First-principles data

Calculations on FePb2TaO6 (Fm-3m) with PBE yield a magnetic moment per atom of 0.50 μB/atom. With vdW-DF-C09, we obtain for orthorhombic LiH2N (Pccn) a relative energy vs. the I-4 polymorph of 15.98 meV atom⁻¹. Calculations on trigonal Ga3P2As (P3m1) (+2.25% axial strain in the [0001] direction) with PBEsol yield an energy relative to the unstrained structure of 4.751 meV atom⁻¹ and a stress along the uniaxial loading direction (positive for tension) of 3.207 GPa. Calculations on cubic BaAl2 (Fd-3m) (with the lattice vectors of CaAl2) with r²SCAN yield a nearest-neighbor distance averaged over all atoms of 2.986 angstrom and a ⟨d⟩ from the Ba site to its 16 NNs of 3.347 angstrom. Calculations on tetragonal In5AlP6 (P-4m2) (3 GPa) with PBEsol yield a theoretical direct band gap of 1.102 eV. Calculations on cubic Sc3YN (Pm-3m) with PBE yield a mean density of states in a window of roughly ±0.2 eV centred on E_F of 1.722 states/eV per atom, an orientationally averaged unscreened plasma frequency of 4.001 eV and an orientationally averaged ρλ figure of merit of 8.042 10⁻¹⁶ Ω m². With PBE, we obtain for monoclinic Ni8SiGe7 (Pm) ((001) in-plane biaxial strain of +2.4%) a theoretical band gap E_g of 0.00 eV. With GW (G₀W₀@PBE), we obtain for Ag2ZnSnS4 (I-42m) a theoretical band gap E_g of 0.72 eV.